DFT results

1. L12 Pd3V, Be at the Pd position, 1 out of 24: hybrid DFT (HSE06) (remark: doubtful: the cells may be in different spin or electronic states, so their differences needn't come from the stated change) average DOS within approximately ±0.4 eV of the Fermi level 0.339 states/eV per atom, spin polarization ratio near the Fermi energy 21.11 %
2. Al4Nb2Ni3Ru3 (P1), neutral Al-site vacancy (next to 5 Al, 1 Nb, 4 Ni and 4 Ru), simulation box of 36 atoms: DFT-PBEsol (remark: doubtful: it relaxed to a cell whose proportions differ from the given one's by over 8%) average DOS within approximately ±0.4 eV of the Fermi level 0.540 states/eV per atom
3. CFe3Ti (Pm-3m), Hf at the Ti position, 1 out of 8: rMS-RPBEl average DOS within approximately ±0.4 eV of the Fermi level 0.545 states/eV per atom
4. dititanium carbide (Ti2C) (I4_1/amd), Mg at the Ti position, 1 out of 16: DFT-PBEsol average DOS within approximately ±0.4 eV of the Fermi level 0.589 states/eV per atom